Calculated properties

PET-OMAD-S (machine-learned potential) run on V4Mo3Ru2 (space group P-3m1, trigonal) finished: shear modulus (VRH average) = 102.7 GPa, Young's modulus (Voigt–Reuss–Hill average) = 269.6 GPa, elastic stiffness coefficient c11 = 372.2 GPa, elastic stiffness coefficient c12 = 171.5 GPa, elastic stiffness coefficient c13 = 181.5 GPa, elastic stiffness coefficient c33 = 352.4 GPa
rVV10 run on nitrogen(IV) oxide (space group P-1, triclinic), at 4.5 GPa finished: shear modulus (VRH average) = 11.98 GPa, Young's modulus (Voigt–Reuss–Hill average) = 32.73 GPa, ν_VRH = 0.366
PET-MAD-S 1.6 (machine-learned potential) run on MgIn2SnAs4 (space group Aem2, orthorhombic) finished: shear modulus (VRH average) = 23.00 GPa, Young's modulus (Voigt–Reuss–Hill average) = 60.19 GPa, highest Γ-point phonon frequency of the simulation cell = 310.7 1/cm, energy relative to the ordered I-42m structure = 5.698 meV/atom, ν_VRH = 0.308, polycrystalline longitudinal sound velocity = 4.090 km/s
SevenNet-0 (machine-learned potential) run on IrRh4 (space group I4/m) finished: shear modulus (VRH average) = 63.45 GPa, Young's modulus (Voigt–Reuss–Hill average) = 175.8 GPa, elastic stiffness coefficient c11 = 323.3 GPa, elastic stiffness coefficient c12 = 211.1 GPa, elastic stiffness coefficient c13 = 231.8 GPa, elastic stiffness coefficient c33 = 305.4 GPa
DFT-PBEsol run on ordered Sr2Zn0.5Cd0.5Ge2OS6 (space group P-4, tetragonal) finished: shear modulus (VRH average) = 21.29 GPa, Young's modulus (Voigt–Reuss–Hill average) = 55.42 GPa, elastic stiffness coefficient c11 = 78.58 GPa, elastic stiffness coefficient c12 = 37.37 GPa, elastic stiffness coefficient c13 = 26.52 GPa
DFT-PBEsol run on Na2ThSb2 (space group P-3m1, trigonal) finished: shear modulus (VRH average) = 20.13 GPa, Young's modulus (Voigt–Reuss–Hill average) = 51.13 GPa, elastic stiffness coefficient c11 = 69.72 GPa, elastic stiffness coefficient c12 = 24.19 GPa, elastic stiffness coefficient c13 = 25.08 GPa
SevenNet-0 (machine-learned potential) run on RuCu5Pd3 (space group Imm2, orthorhombic) finished: shear modulus (VRH average) = 37.46 GPa, Young's modulus (Voigt–Reuss–Hill average) = 103.9 GPa, ν_VRH = 0.387, polycrystalline longitudinal sound velocity = 4.473 km/s, transverse acoustic velocity vT in polycrystalline form = 1.919 km/s, Debye temperature from elastic wave velocities = 271.9 K
BEEF-vdW run on NaPbRhH6 (space group F-43m) finished: shear modulus (VRH average) = 14.67 GPa, Young's modulus (Voigt–Reuss–Hill average) = 39.01 GPa, elastic stiffness coefficient c11 = 65.09 GPa, elastic stiffness coefficient c12 = 24.60 GPa, elastic stiffness coefficient c44 = 11.80 GPa
MACE-MPA-0 (machine-learned potential) run on Co3RuPtNi3 (space group Fmmm, orthorhombic) finished: shear modulus (VRH average) = 109.2 GPa, Young's modulus (Voigt–Reuss–Hill average) = 279.9 GPa, ν_VRH = 0.281, polycrystalline longitudinal sound velocity = 5.670 km/s, transverse acoustic velocity vT in polycrystalline form = 3.127 km/s, Debye temperature from elastic wave velocities = 452.4 K
MACE-MPA-0 (machine-learned potential) run on SrCoNiP2 (space group C2, monoclinic) finished: shear modulus (VRH average) = 32.55 GPa, Young's modulus (Voigt–Reuss–Hill average) = 84.99 GPa, highest Γ-point phonon frequency of the simulation cell = 325.3 1/cm, energy relative to the ordered I-4m2 structure = -7.081 meV/atom, ν_VRH = 0.306, polycrystalline longitudinal sound velocity = 4.721 km/s
PET-OMat-S (machine-learned potential) run on SrCaNI (space group P63mc) finished: shear modulus (VRH average) = 27.50 GPa, Young's modulus (Voigt–Reuss–Hill average) = 68.52 GPa, total-energy difference E − E_R-3m = -2.64 meV/atom, ν_VRH = 0.246, polycrystalline longitudinal sound velocity = 4.299 km/s, transverse acoustic velocity vT in polycrystalline form = 2.495 km/s
MACE-MPA-0 (machine-learned potential) run on Sc2SbSe (space group R-3m, rhombohedral), on the lattice of Sc2SbTe finished: shear modulus (VRH average) = 28.54 GPa, Young's modulus (Voigt–Reuss–Hill average) = 68.78 GPa, elastic stiffness coefficient c11 = 72.30 GPa, elastic stiffness coefficient c12 = 19.51 GPa, elastic stiffness coefficient c13 = 22.58 GPa, elastic stiffness coefficient c33 = 75.88 GPa
DFT-PBEsol run on 6H-carborundum finished: shear modulus (VRH average) = 186.1 GPa, Young's modulus (Voigt–Reuss–Hill average) = 436.4 GPa, elastic stiffness coefficient c11 = 494.2 GPa, elastic stiffness coefficient c12 = 115.2 GPa, elastic stiffness coefficient c13 = 58.74 GPa; vs expt.: shear modulus = 183 GPa (α (mainly 6H), ceramic, pressureless sintered with B, residual graphite, density 3.163 g/cm3, ultrasonic wave speeds), Young's modulus = 410 GPa (α (mainly 6H), ceramic, 99.3% dense, sintered with 3700 ppm B, minor graphite), C11 = 500 GPa (6H, single crystal, 298 K, mixed polytype specimen, predominantly 6H), C12 = 92 GPa (6H, 300 K, ultrasonic resonance), C13 = 52 GPa (6H)
SevenNet-l3i5 (machine-learned potential) run on Ti2Co3Mg2 (space group R3m, rhombohedral) finished: shear modulus (VRH average) = 21.54 GPa, Young's modulus (Voigt–Reuss–Hill average) = 60.27 GPa, elastic stiffness coefficient c11 = 142.7 GPa, elastic stiffness coefficient c12 = 75.09 GPa, elastic stiffness coefficient c13 = 72.40 GPa, elastic stiffness coefficient c33 = 170.5 GPa
SevenNet-l3i5 (machine-learned potential) run on K2HgSnSe4 (space group I-42m) finished: shear modulus (VRH average) = 6.70 GPa, Young's modulus (Voigt–Reuss–Hill average) = 17.77 GPa, elastic stiffness coefficient c11 = 25.79 GPa, elastic stiffness coefficient c12 = 12.75 GPa, elastic stiffness coefficient c13 = 7.21 GPa, elastic stiffness coefficient c33 = 50.43 GPa
MACE-MPA-0 (machine-learned potential) run on Ir3NiGe4 (space group Pm) finished: shear modulus (VRH average) = 65.53 GPa, Young's modulus (Voigt–Reuss–Hill average) = 172.8 GPa, ν_VRH = 0.319, polycrystalline longitudinal sound velocity = 4.447 km/s, transverse acoustic velocity vT in polycrystalline form = 2.294 km/s, Debye temperature from elastic wave velocities = 307.1 K
PET-OMat-S+D3(BJ) (machine-learned potential) run on Mg3Hg3Se5Te (space group P3m1, trigonal) finished: shear modulus (VRH average) = 12.84 GPa, Young's modulus (Voigt–Reuss–Hill average) = 35.21 GPa, elastic stiffness coefficient c11 = 67.75 GPa, elastic stiffness coefficient c12 = 36.95 GPa, elastic stiffness coefficient c13 = 32.93 GPa, elastic stiffness coefficient c33 = 69.23 GPa
DFT-r2SCAN run on Nb3MoRu2 (space group P4/mmm) finished: shear modulus (VRH average) = 80.76 GPa, Young's modulus (Voigt–Reuss–Hill average) = 217.9 GPa, elastic stiffness coefficient c11 = 347.1 GPa, elastic stiffness coefficient c12 = 203.2 GPa, elastic stiffness coefficient c13 = 171.3 GPa, elastic stiffness coefficient c33 = 382.9 GPa
DFT-HSE06 run on Li4RhO4 (space group I4/m) finished: shear modulus (VRH average) = 31.70 GPa, Young's modulus (Voigt–Reuss–Hill average) = 82.53 GPa, elastic stiffness coefficient c11 = 98.63 GPa, elastic stiffness coefficient c12 = 49.32 GPa, elastic stiffness coefficient c13 = 56.86 GPa, elastic stiffness coefficient c33 = 101.6 GPa
DFT-r2SCAN run on Ba4SbTe2Cl (space group I4/mmm, tetragonal) finished: shear modulus (VRH average) = 16.61 GPa, Young's modulus (Voigt–Reuss–Hill average) = 41.54 GPa, elastic stiffness coefficient c11 = 71.54 GPa, elastic stiffness coefficient c12 = 8.74 GPa, elastic stiffness coefficient c13 = 8.98 GPa
DFT (LDA) run on Pb2NbIrO6 (space group Fm-3m) finished: shear modulus (VRH average) = 36.96 GPa, Young's modulus (Voigt–Reuss–Hill average) = 105.0 GPa, elastic stiffness coefficient c11 = 382.7 GPa, elastic stiffness coefficient c12 = 138.4 GPa, elastic stiffness coefficient c44 = 11.55 GPa
PET-OMat-S (machine-learned potential) run on CrMn2AuN (space group P4/mmm, tetragonal) finished: shear modulus (VRH average) = 69.75 GPa, Young's modulus (Voigt–Reuss–Hill average) = 178.7 GPa, elastic stiffness coefficient c11 = 227.0 GPa, elastic stiffness coefficient c12 = 114.0 GPa, elastic stiffness coefficient c13 = 75.90 GPa, elastic stiffness coefficient c33 = 238.3 GPa
SevenNet-l3i5 (machine-learned potential) run on SrCu (space group P6_3/mmc, hexagonal) finished: shear modulus (VRH average) = 10.96 GPa, Young's modulus (Voigt–Reuss–Hill average) = 28.97 GPa, elastic stiffness coefficient c11 = 51.45 GPa, elastic stiffness coefficient c12 = 25.38 GPa, elastic stiffness coefficient c13 = 16.17 GPa, elastic stiffness coefficient c33 = 33.96 GPa
PET-OMat-S (machine-learned potential) run on CaCu4In2Sn (space group R-3m, rhombohedral) finished: shear modulus (VRH average) = 10.53 GPa, Young's modulus (Voigt–Reuss–Hill average) = 29.65 GPa, elastic stiffness coefficient c11 = 106.0 GPa, elastic stiffness coefficient c12 = 65.23 GPa, elastic stiffness coefficient c13 = 29.26 GPa, elastic stiffness coefficient c33 = 60.89 GPa
DFT-r2SCAN run on RbAlP (space group C2/m), on the lattice of RbInP finished: shear modulus (VRH average) = 11.49 GPa, Young's modulus (Voigt–Reuss–Hill average) = 26.77 GPa, ν_VRH = 0.165, polycrystalline longitudinal sound velocity = 3.243 km/s, transverse acoustic velocity vT in polycrystalline form = 2.054 km/s
PET-OMat-S (machine-learned potential) run on Fe2PdAlC (space group P4/mmm, tetragonal) finished: shear modulus (VRH average) = 68.95 GPa, Young's modulus (Voigt–Reuss–Hill average) = 181.9 GPa, elastic stiffness coefficient c11 = 337.6 GPa, elastic stiffness coefficient c12 = 130.5 GPa, elastic stiffness coefficient c13 = 67.64 GPa, elastic stiffness coefficient c33 = 311.4 GPa
DFT-r2SCAN run on CaGeSeO6 (space group P312, trigonal) finished: shear modulus (VRH average) = 69.00 GPa, Young's modulus (Voigt–Reuss–Hill average) = 175.8 GPa, elastic stiffness coefficient c11 = 307.2 GPa, elastic stiffness coefficient c12 = 123.5 GPa, elastic stiffness coefficient c13 = 59.73 GPa
optB88-vdW run on LiVPtZn (space group F-43m, cubic) finished: shear modulus (VRH average) = 60.25 GPa, Young's modulus (Voigt–Reuss–Hill average) = 158.3 GPa, elastic stiffness coefficient c11 = 175.9 GPa, elastic stiffness coefficient c12 = 124.5 GPa, elastic stiffness coefficient c44 = 105.4 GPa, ν_VRH = 0.314
MACE-MPA-0 (machine-learned potential) run on FeCo2In (space group P4/mmm) finished: shear modulus (VRH average) = 75.15 GPa, Young's modulus (Voigt–Reuss–Hill average) = 196.4 GPa, elastic stiffness coefficient c11 = 285.4 GPa, elastic stiffness coefficient c12 = 68.39 GPa, elastic stiffness coefficient c13 = 151.7 GPa, elastic stiffness coefficient c33 = 207.8 GPa
MACE-MPA-0 (machine-learned potential) run on TiCoCu4 (space group F-43m, cubic) finished: shear modulus (VRH average) = 50.54 GPa, Young's modulus (Voigt–Reuss–Hill average) = 136.2 GPa, elastic stiffness coefficient c11 = 234.3 GPa, elastic stiffness coefficient c12 = 106.0 GPa, elastic stiffness coefficient c44 = 43.07 GPa, ν_VRH = 0.347
PET-OMat-S (machine-learned potential) run on Ta5Re3 (space group P4/mmm, tetragonal) finished: shear modulus (VRH average) = 123.3 GPa, Young's modulus (Voigt–Reuss–Hill average) = 318.5 GPa, elastic stiffness coefficient c11 = 428.9 GPa, elastic stiffness coefficient c12 = 171.1 GPa, elastic stiffness coefficient c13 = 175.9 GPa, elastic stiffness coefficient c33 = 386.2 GPa
SevenNet-0 (machine-learned potential) run on Li2HgGeS3Se (space group Cc, monoclinic) finished: shear modulus (VRH average) = 12.22 GPa, Young's modulus (Voigt–Reuss–Hill average) = 32.09 GPa, highest Γ-point phonon frequency of the simulation cell = 383.7 1/cm, energy relative to the ordered Cm structure = 5.474 meV/atom, ν_VRH = 0.313, polycrystalline longitudinal sound velocity = 3.296 km/s